GaSbCl3I3 in P3; HSE06@PBE; theoretical band gap: 2.54 eV
Ti2PbSrO6 in P4/mmm, under biaxial strain of +2.4% in the (001) plane; DFT-HSE06; theoretical band gap: 3.17 eV [observed: Pb0.5Sr0.5TiO3 (alloy): optical gap 3.55 eV (film)]
Ga2InMn9 in P-62m, +2% biaxial (0001) strain at constant perpendicular cell length; DFT-PBEsol (remark: doubtful); theoretical band gap: 0.00 eV
TiHf2S3Se3 in P3m1, under biaxial strain of -1.2% in the (0001) plane; r2SCAN0 (remark: doubtful: the step to a band edge, which was taken from another method's bands, may not hold here); theoretical band gap: 1.44 eV
NiPt2ZrGe4 in Pm, -1% [010] uniaxial strain; DFT-r2SCAN; theoretical band gap: 0.00 eV
ordered Sn1.5Si0.5C in P3m1, under biaxial strain of +2.4% in the (0001) plane; rVV10; theoretical band gap: 0.00 eV
B2NP in R3m, under biaxial strain of +1% in the (0001) plane; HSE06@PBE; theoretical band gap: 1.32 eV
In2Ag in P6/mmm; WC; theoretical band gap: 0.00 eV [observed: In2Ag (C16, I4/mcm): band gap 0 eV (a metal, no gap)]
B6N5As in Cm, at 8 GPa; GFN1-xTB (tight binding); theoretical band gap: 2.40 eV
ordered Sn0.5Ge0.5O2 in P-421m; DFT-r2SCAN; theoretical band gap: 1.78 eV
W2TaMoN4 in P2/m, under 2.5 GPa pressure; DFT-PBE; theoretical band gap: 0.00 eV
Cd2RhMn in Fm-3m; TPSS; theoretical band gap: 0.00 eV